## monoclinic Ba(OH)$_2$·H$_2$O (Pm, monoclinic)
r2SCAN+rVV10 results
signed distance to the hull of all other phases (positive above): 35 meV/atom
cohesive energy: 4.14 eV/atom

## rhombohedral Ba1 C2 Ca1 O6 (R3, rhombohedral)
HSE06 results
signed distance to the hull of all other phases (positive above): 11 meV/atom

## monoclinic B2 Na1 O6 Ru1 (P2$_1$, monoclinic)
r²SCAN results
signed distance to the hull of all other phases (positive above): 43 meV/atom

## MnWF6 (R-3)
r2SCAN+U results
signed distance to the hull of all other phases (positive above): -59 meV/atom

## Rb2AgIrF6 (Fm-3m)
r²SCAN results
signed distance to the hull of all other phases (positive above): 47 meV/atom

## monoclinic Fe1 Li1 Ni3 O5 (Cm, monoclinic)
r2SCAN+U results
signed distance to the hull of all other phases (positive above): 10 meV/atom

## orthorhombic Nb1 O3 Tl1 (Ima2, orthorhombic)
r²SCAN results
signed distance to the hull of all other phases (positive above): -35 meV/atom

## monoclinic Cu4 Na1 S4 (C2/m, monoclinic)
r²SCAN results
signed distance to the hull of all other phases (positive above): 49 meV/atom
Fermi-level density of states: 0.88 per eV per atom